[GGA-PBEsol] TiZnF6 in R-3, No. 148: lattice parameter a = 5.321 angstrom, lattice parameter c = 13.45 angstrom, mass density = 3.433 g/cm^3, mean nearest-neighbour distance = 1.888 angstrom, shortest interatomic distance d_min = 1.869 angstrom
[r²SCAN] Zn8NbTi3 in P3m1, No. 156, Ni_Zn defect (site 1 of 4), 1 in 24: lattice parameter a = 5.018 angstrom, lattice parameter c = 8.063 angstrom, average bond length at the dopant site (6 nearest neighbors) = 2.464 angstrom, relative change in mean atomic volume = -0.686 %
[HSE06+D3] HfS3 in P21/m, No. 11, Te_Hf defect, 25% Te: lattice parameter a = 5.148 angstrom, b lattice parameter = 3.653 angstrom, lattice parameter c = 9.156 angstrom, relative change in mean atomic volume = 3.824 %
[GGA-PBEsol] Mg5PrY2 in Fmmm: lattice parameter a = 7.445 angstrom, b lattice parameter = 7.447 angstrom, lattice parameter c = 14.86 angstrom, mass density = 3.550 g/cm^3, mean nearest-neighbour distance = 3.175 angstrom, mean interatomic distance between praseodymium and its 8 nearest neighbouring atoms = 3.197 angstrom
[GGA-PBEsol] Pb2RuScO6 in P21/c, No. 14 (remark: not the ground state): lattice parameter a = 5.665 angstrom, b lattice parameter = 5.624 angstrom, lattice parameter c = 9.728 angstrom
[r²SCAN] YLaGeSe in R3m, No. 160, Si_Ge defect, 1 in 7: lattice parameter a = 4.263 angstrom, lattice parameter c = 21.01 angstrom, average bond length at the dopant site (6 nearest neighbors) = 2.961 angstrom, relative change in mean atomic volume = -0.109 %
[HSE] β-Y2Si2O7 in C2/m, No. 12, Sn_Si defect, 1 in 6: lattice parameter a = 6.853 angstrom, b lattice parameter = 9.085 angstrom, lattice parameter c = 4.866 angstrom, average bond length at the dopant site (4 nearest neighbors) = 1.919 angstrom, relative change in mean atomic volume = 3.580 %
[r²SCAN] Ga4Al2N5P in Cm: lattice parameter a = 12.13 angstrom, b lattice parameter = 3.269 angstrom, lattice parameter c = 7.766 angstrom
[r2SCAN+D3(BJ)] W5S7Se3 in Cm, No. 8: lattice parameter a = 12.78 angstrom, b lattice parameter = 3.208 angstrom, lattice parameter c = 14.48 angstrom
[r2SCAN+D3(BJ)] In4TeSe2S in Pm, No. 6, Pb_In defect (site 4 of 8), 1 in 16: lattice parameter a = 7.075 angstrom, b lattice parameter = 4.086 angstrom, lattice parameter c = 17.11 angstrom, average bond length at the dopant site (4 nearest neighbors) = 2.850 angstrom, relative change in mean atomic volume = 1.315 %
[r2SCAN+D3(BJ)] Hf2SeTe3 in P-3m1, I substituting for Se, 1 in 6: lattice parameter a = 7.849 angstrom, lattice parameter c = 6.724 angstrom, average bond length at the dopant site (3 nearest neighbors) = 3.026 angstrom, relative change in mean atomic volume = 1.313 %
[GGA-PBEsol] Mo2Nb3HfN6 in P3m1, No. 156, Bi_Mo defect (site 2 of 2), 1 in 8: lattice parameter a = 2.981 angstrom, lattice parameter c = 16.54 angstrom, average bond length at the dopant site (6 nearest neighbors) = 2.367 angstrom, relative change in mean atomic volume = 2.194 %
[r²SCAN] W2AgYO8 in C2/m, No. 12: lattice parameter a = 9.884 angstrom, b lattice parameter = 10.73 angstrom, lattice parameter c = 7.217 angstrom
[r²SCAN] GeSbTe3, P_Sb defect in a sheet, 1 in 8: lattice parameter a = 4.118 angstrom, b lattice parameter = 7.038 angstrom, thickness between the outermost atoms = 7.290 angstrom, average bond length at the dopant site (6 nearest neighbors) = 2.881 angstrom, areal strain based on area per atom = -0.793 %
[r²SCAN] WScF6 in Fm-3m, No. 225 (remark: doubtful: a missing or small moment may come from starting with too little spin, or none): lattice parameter a = 8.120 angstrom
[r²SCAN] AgBiW2O8 in I-4: lattice parameter a = 5.311 angstrom, lattice parameter c = 11.47 angstrom